DFT results

optB88-vdW//r²SCAN+rVV10 gives the reaction [C6H6N]H* + Ru(EtCp)2 → [C6H6N]Ru(EtCp)* + EtCpH (Ru(EtCp)2 = bis(ethylcyclopentadienyl)ruthenium) at a full inhibitor layer of aniline (bound by aniline → aniline*; 3.3 per nm²) on F-terminated amorphous HfO$_2$ (6.7 F nm⁻²) (1.19 nm² supercell) (remark: not checked against measurements; a higher saddle may lie on the way; a spectator ligand has slipped on or left its metal; one patch of a glass that a learned potential made; the slab has a lower form) a transition-state energy (relative to the separated reactants) of 3.13 eV and an activation barrier (from the adsorbed state) of 4.21 eV.